| Compound | Space group | Case | lab value | Method | Formation energy [eV/atom] |
|---|---|---|---|---|---|
| CrTaO$_{4}$ | I4$_{1}$md | - | - | hybrid DFT (HSE06) | -2.71 |
| MnFe3Al | P21/c | - | - | DFT (r2SCAN) | -0.09 |
| potassium sodalite (K$_{4}$Al$_{3}$Si$_{3}$O$_{12}$Cl) | - | - | - | DFT (r2SCAN) | -2.95 |
| Ta$_{2}$CoB$_{2}$ | Immm | - | - | DFT (r2SCAN) | -0.69 |
| CsLiZn$_{3}$O$_{4}$ | Cm | - | - | DFT (r2SCAN) | -1.63 |
| BaV$_{10}$O$_{15}$ | Cmce | - | - | r²SCAN+U | -2.56 |
| Sc$_{3}$CS$_{2}$ | Immm | - | - | DFT (r2SCAN) | -1.74 |
| Ba$_{2}$Ca$_{2}$As$_{2}$O | I4/mmm | - | - | r²SCAN+rVV10 | -2.00 |
| MgBeTe$_{2}$ | I$\bar{4}$2d | - | - | DFT (r2SCAN) | -0.72 |
| AgMg$_{2}$InTe$_{4}$ | I$\bar{4}$2m | - | - | DFT (r2SCAN) | -0.71 |
| BaAs2P | C2 | - | - | r²SCAN+rVV10 | -0.78 |
| MgZnS2 | P-4m2 | - | - | r²SCAN+rVV10 | -1.29 |
| CaTiO$_{3}$ | R$\bar{3}$ | no spin | CaTiO3 (Pnma): formation enthalpy = -397.4 kcal/mol | DFT (r2SCAN) | -3.40 |
| Sc$_{4}$TiNi$_{5}$ | Cmmm | - | - | DFT (r2SCAN) | -0.44 |
| Sn4Te3S | P2/c | - | - | r²SCAN+rVV10 | -0.30 |
| CoMn2O4 | I41/amd | - | - | r²SCAN+U | -1.84 |